Computed values

Q: What does HSE06 on r²SCAN geometries give for an O atom (bonded to 2 In and 1 Ga; 3.60 Å from the defect) at interstitial H (charge -1; as H on metal; nearest metals In at 1.8 Å, In at 1.9 Å, In at 3.1 Å, In at 3.3 Å and Ga at 3.4 Å) in amorphous indium gallium zinc oxide with an atomic ratio of In:Ga:Zn = 3:1:1 (remark: such values missed their lab check; a learned potential made the glass; usually not the lowest form at this charge)?
A: The quadrupole coupling C_Q of ¹⁷O is 4.47 MHz.